Within r²SCAN with independent particles and HSE06's gap, at long wavelengths, bismuth trioxide (Pccn) is found to have a long-wave birefringence by independent particles of 0.115 and a long-wave refractive index by independent particles of 2.17. Measurements on Bi2O3 (monoclinic, P21/c) find a refractive index of 2.45 (at 589 nm, only one index listed).

Within r²SCAN with independent particles and HSE06's gap, at long wavelengths, Cu2MgGeTe3S (Cm) is found to have a long-wave birefringence by independent particles of 0.283 and a long-wave refractive index by independent particles of 3.11.

Ba2 Ca1 O15 Sr2 Ti5 (Amm2) was studied in r²SCAN with independent particles and HSE06's gap, at long wavelengths, where its long-wave birefringence by independent particles equals 0.046 and its long-wave refractive index by independent particles equals 2.19.

Within r²SCAN+rVV10 with independent particles and HSE06's gap, at long wavelengths, rhombohedral beta-copper thiocyanate is found to have a long-wave birefringence by independent particles of 0.628 and a long-wave refractive index by independent particles of 2.15.

Within r²SCAN with independent particles and HSE06's gap, at long wavelengths, SrSnGeO5 (C2/c) is found to have a long-wave birefringence by independent particles of 0.037 and a long-wave refractive index by independent particles of 1.80.

Within r²SCAN+rVV10 with independent particles and HSE06's gap, at long wavelengths, ordered GeTe₀.₂₅Se₀.₇₅ (Pmn2₁) is found to have a long-wave birefringence by independent particles of 0.995 and a long-wave refractive index by independent particles of 5.32.

Within r²SCAN+U with independent particles and r²SCAN+U's gap, at long wavelengths, LuVO₃ perovskite is found to have a long-wave birefringence by independent particles of 0.140 and a long-wave refractive index by independent particles of 2.38.

Cu3 H2 Mo2 O10 (P-1) was studied in r²SCAN+U with independent particles and r²SCAN+U's gap, at long wavelengths, where its long-wave birefringence by independent particles equals 0.094 and its long-wave refractive index by independent particles equals 2.10. As measured, Cu3 H2 Mo2 O10 (lindgrenite, P21/c) has a refractive index of 2.002 (at 589 nm).

O4 Ta1 Ti1 (I4₁md) was studied in r²SCAN+U with independent particles and r²SCAN+U's gap, at long wavelengths, where its long-wave birefringence by independent particles equals 0.175 and its long-wave refractive index by independent particles equals 2.35.

Within r²SCAN with independent particles and HSE06's gap, at long wavelengths, Bi1 Ca1 O6 Sr1 Y1 (P-1) is found to have a long-wave birefringence by independent particles of 0.023 and a long-wave refractive index by independent particles of 1.98.

CuAu-ordered In₀.₅Al₀.₅As (P-4m2) was studied in r²SCAN with independent particles and HSE06's gap, at long wavelengths, where its long-wave birefringence by independent particles equals 0.015 and its long-wave refractive index by independent particles equals 3.03.

Within r²SCAN with independent particles and HSE06's gap, at long wavelengths, Ca3 O9 Ru2 (P-1) is found to have a long-wave birefringence by independent particles of 0.211 and a long-wave refractive index by independent particles of 2.37.

Within r²SCAN with independent particles and HSE06's gap, at long wavelengths, ordered Sb₂Se₂.₆₂₅S₀.₃₇₅ (P-1) is found to have a long-wave birefringence by independent particles of 0.618 and a long-wave refractive index by independent particles of 4.08.

Within r²SCAN with independent particles and HSE06's gap, at long wavelengths, TeSe2 (C2) is found to have a long-wave birefringence by independent particles of 1.500 and a long-wave refractive index by independent particles of 4.99.

As1 Sb3 Te6 (R3m) was studied in r²SCAN+D4 with independent particles and HSE06's gap, at long wavelengths, where its long-wave birefringence by independent particles equals 0.728 and its long-wave refractive index by independent particles equals 6.41.

Within r²SCAN with independent particles and HSE06's gap, at long wavelengths, B2 Ca1 Hf1 O6 (R-3) is found to have a long-wave birefringence by independent particles of 0.065 and a long-wave refractive index by independent particles of 1.75.

O4 Sn1 Ti1 (Cmmm) was studied in r²SCAN with independent particles and HSE06's gap, at long wavelengths, where its long-wave birefringence by independent particles equals 0.192 and its long-wave refractive index by independent particles equals 2.16.

Within r²SCAN with independent particles and HSE06's gap, at long wavelengths, Al8 Ge1 O14 (Pmc2₁) is found to have a long-wave birefringence by independent particles of 0.003 and a long-wave refractive index by independent particles of 1.62.

CuBe2GaSe4 (I-42m) was studied in r²SCAN with independent particles and HSE06's gap, at long wavelengths, where its long-wave birefringence by independent particles equals 0.022 and its long-wave refractive index by independent particles equals 2.54.

Within r²SCAN with independent particles and HSE06's gap, at long wavelengths, aluminum antimonide (F-43m) is found to have a long-wave birefringence by independent particles of 0.000 and a long-wave refractive index by independent particles of 3.16. When it is measured, the refractive index is 3.2 (cubic, at 5000 nm).

Within an independent-particle absorption spectrum (r²SCAN, shifted to HSE06's gap), Mn6 O12 Rb1 (P-1) is found to have a long-wave birefringence by independent particles of 0.357, a spread of the onset of absorption between polarisations of 0.01 eV, a long-wave refractive index by independent particles of 2.65, an electronic permittivity by independent particles of 7.02, a limiting solar efficiency of a film 100 nm thick of 23.7 % and a calculated height of the onset of absorption above the band gap of 0.15 eV.

MgGe(BO3)2 (R-3) was studied in r²SCAN with independent particles and HSE06's gap, at long wavelengths, where its long-wave birefringence by independent particles equals 0.080 and its long-wave refractive index by independent particles equals 1.74.

Within r²SCAN+U with independent particles and r²SCAN+U's gap, at long wavelengths, Cu1 O12 V5 (C2) is found to have a long-wave birefringence by independent particles of 0.367 and a long-wave refractive index by independent particles of 2.62.

Cu2 O3 Sr1 (Cmmm) was studied in r²SCAN+U with independent particles and r²SCAN+U's gap, at long wavelengths, where its long-wave birefringence by independent particles equals 0.942 and its long-wave refractive index by independent particles equals 2.45.

Within r²SCAN+U with independent particles and r²SCAN+U's gap, at long wavelengths, ZnCo3Fe8O16 (P-4m2) is found to have a long-wave birefringence by independent particles of 0.000 and a long-wave refractive index by independent particles of 2.30.

orthorhombic silicon diarsenide was studied in r²SCAN+D4 with independent particles and HSE06's gap, at long wavelengths, where its long-wave birefringence by independent particles equals 0.211 and its long-wave refractive index by independent particles equals 3.23.

spinel cadmium ferrite (Fd-3m) was studied in r²SCAN+U with independent particles and r²SCAN+U's gap, at long wavelengths, where its long-wave birefringence by independent particles equals 0.003 and its long-wave refractive index by independent particles equals 2.31. Experimentally, it has a refractive index of 2.39 (at 589 nm).

Within r²SCAN with independent particles and HSE06's gap, at long wavelengths, Sb5O7I (Pnn2) is found to have a long-wave birefringence by independent particles of 0.039 and a long-wave refractive index by independent particles of 2.12. Experimentally, Sb5O7I (2MA (beta), Pc) has a size of the birefringence of 0.035 (at 632.8 nm, 298 K, in the a-c plane). Experimentally, Sb5O7I (2MC (alpha), P21/c) has a refractive index of 2.25 (n1, first main vibration direction in the a-c plane).

Mg2OsH6 (Fm-3m) was studied in r²SCAN with independent particles and HSE06's gap, at long wavelengths, where its long-wave birefringence by independent particles equals 0.000 and its long-wave refractive index by independent particles equals 2.18.

AgNpSe2 (P21/c) was studied in r²SCAN with independent particles and HSE06's gap, at long wavelengths, where its long-wave birefringence by independent particles equals 0.099 and its long-wave refractive index by independent particles equals 2.95.

Within r²SCAN with independent particles and HSE06's gap, at long wavelengths, antimony(III) sulfide (Pnma) is found to have a long-wave birefringence by independent particles of 0.541 and a long-wave refractive index by independent particles of 3.57. As measured, Sb2S3 (Pnma) has a size of the birefringence of 0.22 (stibnite, single crystal, at 656 nm, difference of two measured principal indices) and a refractive index of 3.308 (at 1550 nm, crystalline state, ellipsometry).

Within r²SCAN with independent particles and HSE06's gap, at long wavelengths, ordered Sn₀.₅Ge₀.₅O₂ (I4₁md) is found to have a long-wave birefringence by independent particles of 0.077 and a long-wave refractive index by independent particles of 1.94.